Computed values

MnWO4 [P2/c]; BLYP (remark: the highest of several in any direction); ωLO(q → 0): 780 cm⁻¹